Computed values

Task: estimate the PBEsol result for Ga-site Pb in ordered CaGa0.5Al0.5 (No. 63) (1 of 8 replaced).
Answer: electronic density of states near the Fermi level (within about 0.4 eV) 0.624 states/eV per atom

Task: estimate the HISS result for Ge3O2Sc4Y2 (No. 139).
Answer: electronic density of states near the Fermi level (within about 0.4 eV) 0.398 states/eV per atom

Q: What does PBEsol give for MoN4Ta4W3 (No. 107)?
A: The electronic density of states near the Fermi level (within about 0.4 eV) is 0.237 states/eV per atom and the enthalpy of mixing ΔH_mix from the P4/nmm end members TaMoN and TaWN is -0.727 meV per atom.

Task: estimate the rev-vdW-DF2 result for a neutral C monovacancy (site 1 of 5) in C5Hf2MoZr2 (No. 160) (30 atoms per supercell).
Answer: electronic density of states near the Fermi level (within about 0.4 eV) 0.274 states/eV per atom

Task: estimate the PBEsol+U result for Ti2AlC MAX phase (P63/mmc).
Answer: electronic density of states near the Fermi level (within about 0.4 eV) 0.371 states/eV per atom

Q: What does r2SCAN give for a neutral Mg antisite on the In site in AuInLa3Mg2Pt2 (No. 38) (36 atoms per supercell)?
A: The electronic density of states near the Fermi level (within about 0.4 eV) is 0.670 states/eV per atom.

Task: estimate the LDA result for a neutral W antisite on the Te site (site 1 of 3) in NbS5Te3W3 (No. 156) (36 atoms per supercell).
Answer: electronic density of states near the Fermi level (within about 0.4 eV) 0.404 states/eV per atom

Q: What does LAK give for V3P (Pm-3n)?
A: The electronic density of states near the Fermi level (within about 0.4 eV) is 0.681 states/eV per atom.

Q: What does r2SCAN give for Al-site Ga (8-fold site) in Al4Ir5Zn (No. 123) (1 of 16 replaced)?
A: The electronic density of states near the Fermi level (within about 0.4 eV) is 0.146 states/eV per atom.

Task: estimate the HSE06 result for CaPtP (P-3m1) (remark: doubtful).
Answer: electronic density of states near the Fermi level (within about 0.4 eV) 0.455 states/eV per atom

Q: What does HSE06 give for a neutral Hf vacancy in Hf2Fe2Zn (P4/mbm) (30-atom cell)?
A: The electronic density of states near the Fermi level (within about 0.4 eV) is 0.527 states/eV per atom, the spin polarisation in the vicinity of the Fermi level is 3.96 % and the max. atomic spin moment ms is 3.399 μ_B.

Q: What does WC give for Ba4I4Po (No. 12)?
A: The electronic density of states near the Fermi level (within about 0.4 eV) is 0.541 states/eV per atom.

Q: What does GAM give for InMnTa2 (No. 123)?
A: The electronic density of states near the Fermi level (within about 0.4 eV) is 0.802 states/eV per atom.

Q: What does BEEF-vdW give for Sn substituting for Ge in Ti2MoGe2Si4 (C222) (1 in 8)?
A: The electronic density of states near the Fermi level (within about 0.4 eV) is 0.343 states/eV per atom.

Q: What does vdW-DF-cx give for K2IrO4 (C2/m)?
A: The electronic density of states near the Fermi level (within about 0.4 eV) is 0.496 states/eV per atom and the spin polarisation in the vicinity of the Fermi level is 44.67 %.

Q: What does WC give for Hf-site Ta in Ge2Hf (No. 153) (1 of 9 replaced)?
A: The electronic density of states near the Fermi level (within about 0.4 eV) is 0.344 states/eV per atom.

Q: What does rev-vdW-DF2 give for a neutral Ag monovacancy (9-fold site) in Ag4Mg6Y (No. 187) (33 atoms per supercell)?
A: The electronic density of states near the Fermi level (within about 0.4 eV) is 0.444 states/eV per atom.

Task: estimate the r2SCAN result for CdS12Ta5 (No. 143) (dopants far apart).
Answer: electronic density of states near the Fermi level (within about 0.4 eV) 0.331 states/eV per atom

Task: estimate the rev-vdW-DF2 result for NbSn2PtTe8 (P2/m).
Answer: electronic density of states near the Fermi level (within about 0.4 eV) 0.613 states/eV per atom

Task: estimate the r2SCAN result for CGaTi3 (No. 63).
Answer: electronic density of states near the Fermi level (within about 0.4 eV) 0.614 states/eV per atom

Task: estimate the r2SCAN result for a neutral Ba antisite on the Au site in Ag4AuBa5 (No. 123) (40 atoms per supercell).
Answer: electronic density of states near the Fermi level (within about 0.4 eV) 0.795 states/eV per atom

Q: What does HSE06 give for Cu2LaZn2 (No. 139)?
A: The electronic density of states near the Fermi level (within about 0.4 eV) is 0.550 states/eV per atom.

Task: estimate the PBEsol result for Cd substituting for Zn (12-fold site) in YPd4Zn8 (C2/m) (1 in 16).
Answer: electronic density of states near the Fermi level (within about 0.4 eV) 0.438 states/eV per atom

Task: estimate the PBEsol result for a neutral Te monovacancy in ScTe (No. 129) (32 atoms per supercell).
Answer: electronic density of states near the Fermi level (within about 0.4 eV) 0.694 states/eV per atom